According to revPBE, CuNi7 (Fm-3m, No. 225) has a calculated energy band gap of 0.0 eV.